| crystal | space group | system | method | result |
|---|---|---|---|---|
| NiAs-type ScTe | P63/mmc | (10-10) surface | DFT (PBE) | work function 3.7 eV |
| Au4Mg(110) | I4/m | - | DFT (r2SCAN) | surface energy 1.1 J/m² |